Calculated properties

formula; space group; functional; incompressibility [GPa]
CsBaVO4; P212121; r2SCAN meta-GGA; 49
CoAsTe; P213; r2SCAN meta-GGA; 114
Na3Mn6Ga2As6Te2; P-3m1; r2SCAN meta-GGA; 30
BeGa2O4; Pnma; r2SCAN meta-GGA; 220